Computed values

* Rb2PdI2Cl4 (space group No. 139): r²SCAN+rVV10 magnitude of the I quadrupole coupling constant 2000 MHz, position of the highest-frequency peak in the iodine NQR spectrum 600 MHz, chlorine electric field gradient (Vzz) 19.4 ×10²¹ V/m², EFG asymmetry parameter η at the Cl site 0.01, magnitude of the Cl quadrupole coupling constant 38.4 MHz, position of the highest-frequency peak in the chlorine NQR spectrum 19.2 MHz
* Ba2Mg6In3 (space group No. 189): DFT (r2SCAN) bulk elastic modulus 32 GPa